amorphous SiO2 with a methylated surface, used as a model of SiOCH, having 2.8 Si-CH3 and 1.4 OH per square nanometer, reaction O-H* + Ru(C6H6)(chd) → O-Ru(C6H6)(chd·H)* (Ru(C6H6)(chd) = (benzene)(1,3-cyclohexadiene)ruthenium) at a full inhibitor layer of (dimethylamino)trimethylsilane (bound by SiMe3(NMe2) + H* → SiC3H9* + C2H7N; 0.7 per nm²), 1.45 nm² cell by optB88-vdW//r²SCAN+rVV10 (remark: not checked against measurements; one patch of a glass that a learned potential made; the slab may have a lower form) => E_TS − E(separated reactants) 0.73 eV, activation barrier from the adsorbed state 1.56 eV, transition-state destabilization by the inhibitor (positive if raised), inhibited minus uninhibited surface at their respective best sites 0.76 eV, energy of the adsorbed products relative to the separated reactants -0.39 eV